Simulation summary

According to HSE06 on r²SCAN geometries, an O atom (bonded to 4 In; 3.35 Å from the defect) at interstitial H (charge -1; as H on metal; nearest metals In at 1.7 Å, In at 1.9 Å, In at 2.7 Å, In at 2.8 Å and In at 3.4 Å) in amorphous In-Zn-O with In:Zn = 1:1 (remark: such values missed their lab check; a learned potential made the glass; usually not the lowest form at this charge; the sign means little, as η is near 1) has a ¹⁷O quadrupole coupling constant (C_Q) of -1.39 MHz.
At the HSE06 on r²SCAN geometries level, an O atom (of a hydroxyl; neighbours Ga at 1.88 Å (which has 4 O), Zn at 2.17 Å (4 O); H at 0.972 Å; 0.97 Å from the defect) at interstitial H (charge +1; as a hydroxyl; nearest metals Ga at 2.4 Å, Zn at 2.7 Å, Zn at 2.9 Å, Zn at 2.9 Å and Ga at 3.1 Å) in low-density a-InGaZnO<sub>4</sub> model with ρ = 5.24 g·cm⁻³ (remark: such values missed their lab check; a learned potential made the glass; the sign means little, as η is near 1) shows a ¹⁷O quadrupole coupling constant (C_Q) of -6.51 MHz and an electric field gradient asymmetry parameter of 0.95.
According to HSE06 on r²SCAN geometries, an O atom (bonded to 4 Zn; 2.62 Å from the defect) at an O vacancy (charge 0; the missing O was bonded to 1 In, 1 Ga and 2 Zn; nearest metals Ga at 1.7 Å, In at 1.8 Å, Zn at 1.9 Å, Zn at 2.8 Å and Zn at 2.9 Å) in a-InGaZnO (In:Ga:Zn = 5:1:6) (remark: such values missed their lab check; a learned potential made the glass) has a ¹⁷O quadrupole coupling constant (C_Q) of -2.36 MHz.
At the HSE06 on r²SCAN geometries level, an O atom (bonded to 4 In; 3.11 Å from the defect) at an O vacancy holding one H (charge +1; as H on metal; the missing O was bonded to 4 In; nearest metals In at 2.1 Å, In at 2.2 Å, In at 2.3 Å, In at 2.6 Å and In at 3.5 Å) in a-InGaZnO (In:Ga:Zn = 10:1:1) (remark: such values missed their lab check; a learned potential made the glass) shows a ¹⁷O quadrupole coupling constant (C_Q) of -2.57 MHz.
At the LAK on r²SCAN geometries level, an O atom (bonded to 1 In and 3 Zn at 1.96 to 2.10 Å) in a-InGaZnO (In:Ga:Zn = 1:1:4) (defect-free, quenched sample 3) (remark: such values missed their lab check; a learned potential made the glass) shows a ¹⁷O quadrupole coupling constant (C_Q) of -3.14 MHz.
According to r²SCAN, an O atom (bonded to 1 Ga and 3 Zn at 1.89 to 2.09 Å) in a-InGaZnO (In:Ga:Zn = 4:2:3) (defect-free, quenched sample 3) (remark: such values missed their lab check; a learned potential made the glass) has a ¹⁷O quadrupole coupling constant (C_Q) of -3.27 MHz and an electric field gradient asymmetry parameter of 0.36.
At the LAK on r²SCAN geometries level, an O atom (bonded to 1 Ga and 3 Zn; 2.69 Å from the defect) at an O vacancy (charge +2; the missing O was bonded to 3 Ga and 1 Zn; nearest metals Ga at 2.1 Å, Ga at 2.3 Å, Ga at 2.8 Å, Zn at 2.9 Å and Ga at 3.1 Å) in amorphous Ga-Zn-O with Ga:Zn = 5:1 (remark: such values missed their lab check; a learned potential made the glass; includes a lasting rearrangement of the glass) shows a ¹⁷O quadrupole coupling constant (C_Q) of -2.61 MHz.
At the r²SCAN level, an O atom (bonded to 3 Ga; 2.71 Å from the defect) at interstitial H (charge +1; as a hydroxyl; nearest metals Ga at 2.4 Å, Zn at 2.5 Å, Ga at 2.9 Å, In at 3.0 Å and In at 3.0 Å) in a-InGaZnO (In:Ga:Zn = 1:3:2) (remark: such values missed their lab check; a learned potential made the glass) shows a ¹⁷O quadrupole coupling constant (C_Q) of 6.06 MHz and an electric field gradient asymmetry parameter of 0.22.